DFT results

Within r²SCAN, PbLa2ZrO7 (Imma) is found to have a formation energy of -3.06 eV per atom. Be2AlSbTe2 (Imm2) was studied in r2SCAN+rVV10, where its formation energy equals -0.33 eV per atom.